First-principles data

When one impact of a neutral 25 eV Ar atom on W(110) loaded with 14.2 F per nm², starting from the bare surface (incident along the normal, aimed at a point 0.1 Å from the middle of the widest gap between the top atoms, on a line that passes 1.92 Å from F 1.6 Å above the top and 1.74 Å from F 1.2 Å above the top, slab at 0 K, at the moment of the greatest force on the projectile) is calculated with r²SCAN molecular dynamics (remark: one trajectory, not a mean), the force on the projectile is 47.9 eV/Å, the distance from the projectile to the nearest W atom is 1.66 Å, the depth of the projectile (below the host's highest atom, negative above it) is -1.22 Å and the kinetic energy of the projectile is 3.03 eV.
We ran rev-vdW-DF2 on adsorbed Al(CH3CH(CH2)CH3)F on RuAl(110) with mixed Al/Ru termination and found that its shortest bond from adsorbate Al to surface Ru is 2.45 Å, its shortest bond from adsorbate Al to surface Al is 2.77 Å, its shortest bond from adsorbate C to surface Ru is 2.37 Å, its Al-C bond length within the adsorbate is 2.19 Å, its longest C-C bond length within the adsorbate is 1.55 Å and its Al-F bond length within the adsorbate is 1.68 Å.
We ran r²SCAN on the O atom (of those within 4 Å) whose 1s level changes most at an O vacancy (charge 0) in amorphous ternary oxide containing indium and zinc in a mole ratio of 1 to 2 (remark: such values missed their lab check; a learned potential made the glass; some sites may ionize in a larger cell; some sites aren't minima in HSE06; some sites include a lasting rearrangement of the glass) and found that its size of the quadrupole coupling C_Q of ¹⁷O (mean over the 9 sites where it's bonded to 1 In and 3 Zn) is 1.99 MHz.
When cleavage along the (10-11) plane of ZrB2 [P6/mmm, hexagonal] (AlB2-type structure, cut between atomic planes 1.45 Å apart, with B outermost on both sides) is calculated with r²SCAN, the traction (at a rigid opening of 1.05 Å) is 35.8 GPa, the traction (at a rigid opening of 1.4 Å) is 23.3 GPa, the traction (at a rigid opening of 1.9 Å) is 8.60 GPa, the traction (at a rigid opening of 2.6 Å) is 2.40 GPa and the traction (at a rigid opening of 3.6 Å) is 0.64 GPa.
We ran rev-vdW-DF2 on an ordered monolayer of the amine C8H19N (R-NH2 → RNH2*, R = octyl) on bare Al(111) (3.63 molecules per nm², 1 per cell) (remark: this kind of calculation missed its lab check; such tilts were far too large) and found that its tilt of the tails from the surface normal is 50 degrees.
We ran r²SCAN with a full core hole on an O atom (of a hydroxyl; neighbours Zn at 2.05 Å (which has 4 O), Zn at 2.05 Å (4 O), Ga at 2.19 Å (5 O); H at 0.977 Å; 0.98 Å from the defect) at interstitial H (charge +1; as a hydroxyl; nearest metals Zn at 2.4 Å, Zn at 2.4 Å, Zn at 2.5 Å, Ga at 2.6 Å and Ga at 2.7 Å) in amorphous ternary oxide containing gallium and zinc in a mole ratio of 1 to 1 (1 eV broadening, energy scale calibrated to ZnO's measured peak) (remark: not checked against measurements; a learned potential made the glass; includes a lasting rearrangement of the glass) and found that its peak cross-section of the O K-edge absorption (the only peak) is 1.32 Mb.
We ran scalar-relativistic ωB97M-V on an isolated pair of neutral Os and Tl atoms (lowest electronic state found, head-on collision, by centre-of-mass energy) (remark: not checked against measurements; lacks spin-orbit coupling, which matters here) and found that its distance of closest approach (at 1 eV) is 2.124 Å, its distance of closest approach (at 3 eV) is 2.015 Å, its distance of closest approach (at 10 eV) is 1.820 Å, its distance of closest approach (at 30 eV) is 1.577 Å and its distance of closest approach (at 100 eV) is 1.289 Å.
We ran harmonic transition-state theory on RPBE//rev-vdW-DF2 on H2(ads) → 2 H(ads) on acac-covered Ir(211) (2.2 ligands nm⁻²) (1.82 nm² cell, acac: acetylacetonate) (remark: the saddle is mainly another motion than the bond's breaking) and found that its log10 of the backward rate constant in s⁻¹ (300 °C, per site at unit coverages) is 5.4 and its log10 of the reaction probability per collision from the gas (300 °C, if the layer doesn't block it) is -4.6.
We ran ωB97M-V/SMD//B3LYP-D4 on the aqueous oxidation of the Ge-Si bond of GeH(OH)2-SiH3 (a cluster model of SiGe) by HO2⁻ (3 further explicit waters, etchant at 1 mol/L, multistep oxidation) (remark: this method missed its lab check; the change with temperature is unreliable; ωB97M-V's barriers for Ge and SiGe are far above those from measured etch rates) and found that its Gibbs energy barrier at 80 °C (largest rise from the reactants or any minimum reached first, even off the path) is 46.1 kJ/mol and its log10 of the Eyring rate per bond in s⁻¹ (80 °C, 1 mol/L of etchant) is 6.0.
We ran ωB97M-V//r²SCAN+rVV10 on the reaction Ga(NMe2)2* + F* → Ga vacancy + GaF(NMe2)2(g) at a top Ga atom (originally bonded to 6 F) on GaF3(01-12) at its sixfold site (2.01 nm² cell) (remark: not checked against measurements; a state may be metastable) and found that its desorption energy of the etch product is 4.61 eV.
When NH2* on Al/Cu-terminated η2-CuAl(001) (b < c < a) (1.23 nm² cell) is calculated with r²SCAN+rVV10//rev-vdW-DF2 (remark: not checked against measurements; the surface itself rearranges), the mean formation energy per adsorbate (4.1 per nm², against NH3(g) and H2(g)) is -1.00 eV, the mean formation energy per adsorbate (5.7 per nm², against NH3(g) and H2(g)) is -0.95 eV and the mean formation energy per adsorbate (8.1 per nm², against NH3(g) and H2(g)) is -0.84 eV.
We ran PBEsol ΔSCF on r²SCAN+rVV10 geometries on a C atom (in a molecule with no bond to the surface; bonded to H, 2 C and Ru; one of 8 alike) of intact adsorbed Ru(EtCp)2 on α-Al2O3 (0001) (hydroxylated, bridging OH: 15.3 nm⁻²) (coverage 0.73 per nm²) (remark: not checked against measurements) and found that its core-level C 1s binding-energy shift (relative to C bonded to H, 2 C and Ru in gaseous Ru(EtCp)2, a mean over 8 such atoms) is -0.97 eV.
When Al(OH)2Cl + H2O → Al(OH)3 + HCl (gas-phase protonolysis) is calculated with collision-limit rate theory on PBE0-D3(BJ)//ωB97X-D3(BJ) (remark: the same calculation in ωB97M-V missed its lab check on rates; no saddle was found, and the real rate may be far lower), the log10 of an upper bound on the rate constant in cm³ molecule⁻¹ s⁻¹ (100 °C, high-pressure limit) is -13.7, the log10 of an upper bound on the rate constant in cm³ molecule⁻¹ s⁻¹ (200 °C, high-pressure limit) is -12.9, the log10 of an upper bound on the rate constant in cm³ molecule⁻¹ s⁻¹ (300 °C, high-pressure limit) is -12.3 and the log10 of an upper bound on the rate constant in cm³ molecule⁻¹ s⁻¹ (400 °C, high-pressure limit) is -11.9.
When the 14 Ga atoms in a-In–Ga–Zn–O with cation ratio In:Ga:Zn = 3:1:1 (defect-free, quenched sample 6) is calculated with r²SCAN (remark: not checked against measurements; a learned potential made the glass), the mean initial-state Ga 1s binding-energy shift (of the 10 bonded to 4 O, relative to the mean of all) is -0.04 eV and the mean initial-state Ga 1s binding-energy shift (of the 4 bonded to 5 O, relative to the mean of all) is 0.11 eV.
We ran GGA-PBEsol on the band of the bend of OH bonded to Si (the 2nd highest in wavenumber of 3 such; one mode per cell) at the reacting site after the step O-H* + Mo(NtBu)2(NMe2)2 → O-Mo(NtBu)2(NMe2)* + HNMe2 on α-cristobalite SiO2(101) slab bearing 4.9 single silanols (≡Si-OH) per square nanometer of surface (1.6 nm² cell) (remark: not checked against measurements; the product may have lower forms) and found that its infrared intensity (per cell, field normal to the surface) is 77 km/mol.
When Mg on Si's site next to Si on C's site in 4H-SiC [P63mc] (on the quasi-cubic site of C and the quasi-cubic site of Si, net spin 1 μB at charge -1 and 0 μB at charge -2) is calculated with r²SCAN + one-dimensional multiphonon theory with HSE06 coupling (remark: the pair isn't bound at some charges; depends on where the coupling is taken; such values missed their lab check badly, and real capture can be far faster), the direct multiphonon capture cross-section at 300 K (electron capture at charge -1) is 3.4e-19 cm².
When Si on Ge's site next to Si on Ge's site in α-quartz GeO2 [P3121] (charge 0, C1 symmetry, local vibrational mode: the 13th highest of 16, in a phonon gap) is calculated with r²SCAN, the share of the mode's kinetic energy (on one of the defect's two Si) is 0.05 and the share of the mode's kinetic energy (on an O 1.63 Å from the defect's Si, the 4th highest in share of 4 such) is 0.03.
When the band of the bend of SiH bonded to three Si (6 modes per cell) at the reacting site after the step Si-H* + Mo(NtBu)2(NMe2)2 → Si-Mo(NtBu)2(NMe2)* + HNMe2 on Si(100)-(2×1), with one H on each dimer atom (1.2 nm² cell) is calculated with rev-vdW-DF2 (remark: the product may have lower forms), the harmonic wavenumber (intensity-weighted mean) is 603 cm-1.
When the etch step (*Ge)(*Si)SiF2 + F2(g) → (*Ge)SiF3 + *SiF (F2 breaking the Si-Si back bond; once the site has reacted with 1 F2) on Si0.5Ge0.5(100)-(2×1), with one F on each dimer atom (at the Si that starts bonded to F at 1.59, F at 1.59, Si at 2.34 and Ge at 2.38 Å, whose 2.34 Å bond breaks, 1.22 nm² cell) is calculated with r²SCAN+rVV10 (remark: one random arrangement of the alloy), the change in the cell's outward dipole (after the step, with any gaseous product gone, from the surface before the step) is -0.03 e Å.
When the transition state in the aqueous oxidation of the Ge-Ge bond of GeH(GeH3)2-GeH3 (a cluster model of germanium) by H2O2 with F⁻ (3 further explicit waters, etchant at 1 mol/L, its parts already together, one-step oxidation; at this point: 2 Ge-O bonds form, Ge-Ge breaks, O-O breaks and H transfer) is calculated with ωB97M-V/SMD//B3LYP-D4, the Ge-Ge Wiberg bond order (bond to the leaving group) is 0.75, the intrinsic atomic orbital charge on the central Ge is 0.04 e, the intrinsic atomic orbital charge on the leaving Ge is 0.44 e and the Ge-O Wiberg bond order (forming bond) is 0.18.
We ran r²SCAN ΔSCF on r²SCAN+rVV10 geometries on a surface Hf atom (bonded to 6 O, and to O of the adsorbate; 1.2 Å below the adsorbate-free surface's top heavy atom) beside adsorbed atomic O on clean (001)-oriented monoclinic HfO2 surface (coverage 0.95 per nm²) (remark: its lab check passed, but had no case like this; the surface is metastable, as it has a lower form; less sure for a transition metal in a compound) and found that its core-level Hf 4f7/2 binding-energy shift (relative to the substrate's own line) is -0.02 eV, its initial-state part of the Hf 4f7/2 shift (relative to the substrate's own line) is -0.21 eV and its final-state (screening) part of the Hf 4f7/2 shift (relative to the substrate's own line) is 0.19 eV.
When the ligand redistribution TiHCl3(g) + AlH3(g) → TiH2Cl2(g) + AlH2Cl(g) is calculated with collision-limit rate theory on PW6B95-D3(BJ)//ωB97X-D3(BJ) (remark: not checked against measurements; no saddle was found, and the real rate may be far lower), the log10 of an upper bound on the rate constant in cm³ molecule⁻¹ s⁻¹ (100 °C, high-pressure limit) is -13.2, the log10 of an upper bound on the rate constant in cm³ molecule⁻¹ s⁻¹ (200 °C, high-pressure limit) is -12.1, the log10 of an upper bound on the rate constant in cm³ molecule⁻¹ s⁻¹ (300 °C, high-pressure limit) is -11.4 and the log10 of an upper bound on the rate constant in cm³ molecule⁻¹ s⁻¹ (400 °C, high-pressure limit) is -10.9.
We ran r²SCAN on fluorine incorporated in place of oxygen in an amorphous oxide of In, Ga and Zn in the atomic ratio 1:1:2 (charge -1, as a fluoride ion, with two electrons trapped near it, with F bonded to Zn at 2.03 Å, Ga at 2.13 Å) (remark: a learned potential made the glass; in a larger cell the conduction band may take its electrons) and found that its highest harmonic wavenumber of the defect's atoms, with the host held is 306 cm-1 and its Bader charge of that F is -0.83 e.
We ran r²SCAN on CoAl [Pm-3m, cubic] (under a constant hydrostatic tension of 2 GPa, in shear on (110) along [001], other stresses relaxed, stress and strain counted from the hydrostatic state) (remark: run without spin, though a magnetic state lies lower at the highest stress) and found that its true shear stress (at 21% shear strain) is 23.7 GPa, its true shear stress (at 24.5% shear strain) is 24.8 GPa, its true shear stress (at 28% shear strain) is 25.3 GPa, its true shear stress (at 31.5% shear strain) is 24.9 GPa and its true shear stress (at 35% shear strain) is 24.0 GPa.
We ran HSE06 on substitutional ruthenium on the titanium site in rutile TiO2 [P4_2/mnm, tetragonal] (net spin 2 μB at charge 0 and 1 μB at charge -1) (remark: depends on the cell's size; the host also self-traps holes; such values missed their lab check) and found that its emission width at 0 K (hole capture at charge -1) is 0.50 eV.
When SiHF* → SiF* + H* on the Si-terminated Mo5Si3(110) surface is calculated with harmonic transition-state theory on rev-vdW-DF2 (remark: this method missed its lab check on barriers; the barrier may be too low, as DFT didn't follow the whole path), the log10 of the forward rate constant in s⁻¹ (200 °C) is 6.7, the log10 of the forward rate constant in s⁻¹ (300 °C) is 7.7, the log10 of the forward rate constant in s⁻¹ (400 °C) is 8.4 and the log10 of the backward rate constant in s⁻¹ (300 °C, per site at unit coverages) is 6.0.
When an O atom (bonded to 4 In; 3.28 Å from the defect) at an O vacancy (charge +2; the missing O was bonded to 4 In; nearest metals In at 2.3 Å, In at 2.5 Å, In at 2.5 Å, In at 2.7 Å and In at 3.7 Å) in amorphous In2O3 is calculated with HSE06 on r²SCAN geometries (remark: such values missed their lab check; a learned potential made the glass; the sign means little, as η is near 1), the quadrupole coupling C_Q of ¹⁷O is 3.21 MHz.
When the reaction H2* → 2 H* on Al-terminated D023-ZrAl3(110) is calculated with harmonic transition-state theory on r²SCAN+rVV10//rev-vdW-DF2 (remark: the same calculation in rev-vdW-DF2 missed its lab check on barriers; DFT didn't follow the whole path), the log10 of the forward rate constant in s⁻¹ (200 °C) is 5.2, the log10 of the forward rate constant in s⁻¹ (300 °C) is 6.0, the log10 of the forward rate constant in s⁻¹ (400 °C) is 6.5, the log10 of the backward rate constant in s⁻¹ (300 °C, per site at unit coverages) is 3.8 and the log10 of the reaction probability per collision from the gas (300 °C) is -5.5.
We ran HISS on O_i near the a-Al2O3/a-SiO2 interface (0.3 Å into the amorphous SiO2 from interface 2, bonded to 1 Al + 1 O + 1 Si at charge 0, bonded to 3 Al at charge -2) (remark: one site in one model; its depth differs with its charge; the same calculation in HSE06 missed its lab check) and found that its effective correlation energy U (charge -1) is -0.85 eV.
When the gas-phase silylation reaction TaI5 + SiHCl3 → Ta(SiCl3)I4 + HI is calculated with transition-state theory with Eckart tunneling on r²SCAN-D4//ωB97X-D3(BJ) (remark: not checked against measurements), the log10 of the rate constant in cm³ molecule⁻¹ s⁻¹ (100 °C, high-pressure limit) is -32.2, the log10 of the rate constant in cm³ molecule⁻¹ s⁻¹ (200 °C, high-pressure limit) is -28.8, the log10 of the rate constant in cm³ molecule⁻¹ s⁻¹ (300 °C, high-pressure limit) is -26.5 and the log10 of the rate constant in cm³ molecule⁻¹ s⁻¹ (400 °C, high-pressure limit) is -24.9.
When a surface Ni atom (bonded to 4 Si, and to I and Hf of the adsorbate; 0.2 Å above the adsorbate-free surface's top heavy atom) beside reacted HfI4 (split into HfI2 (on Ni and Si), I (on Ni) and I (on Si)) on pristine NiSi(010) in the Pnma setting with b as the smallest lattice parameter (coverage 0.89 per nm²) is calculated with r²SCAN ΔSCF on r²SCAN+rVV10 geometries (remark: its lab check passed, but had no case like this; the thin slab distorts; the surface is metastable, as it has a lower form; its calibration, in a metal, may not carry over; other products may be lower), the core-level Ni 2p3/2 binding energy (from the Fermi level, calibrated to one measured line) is 853.02 eV.
When the gas-phase dissociative ionization e⁻ + YCl3(PMe3) → YCl3⁺ + PMe3 + 2 e⁻ is calculated with ωB97M-V//ωB97X-D3(BJ) (remark: not checked against measurements), the thermochemical threshold energy at 0 K is 12.04 eV.